Simulation summary

Task: estimate the r2SCAN shifted to the HSE06 gap result for La3O2F5 (space group Pnma, No. 62).
Answer: refractive index at long wavelengths 1.72, electronic permittivity 2.96, refractive index at 589 nm 1.74, birefringence at long wavelengths 0.021, birefringence at 589 nm 0.023 and Abbe number 61